compound	space group	theory	result
rhombohedral CoZrF6	R-3	r2SCAN+U	magnetization M 0.0 Bohr magnetons per atom
Am2Ti2O5S2	I4/mmm, no. 139	r²SCAN	current spin polarization 100 %
CaBiRh2O6	R3, no. 146	r²SCAN	d ln M/d ln V 11.7; B 140 GPa
NbZnAl	Imma, no. 74	r²SCAN	DOS(EF) 0.12 per eV per atom
Mg6PdSb2	P-62m	r²SCAN	average volume per atom 22 Å³/atom
NbSn2	P6_222, no. 180	r²SCAN	DOS(EF) 0.68 per eV per atom
BaPtIn6	P4/mmm, no. 123	r²SCAN	average volume of barium atoms by Bader partitioning 29.1 Å^3; average volume of platinum atoms by Bader partitioning 26.6 Å^3; average volume of indium atoms by Bader partitioning 26.1 Å^3
V5Mo4Pd	P4/mmm, no. 123	r²SCAN	lightness (L*) 82; CIE a* 1; CIELAB b* 4; chroma C* 4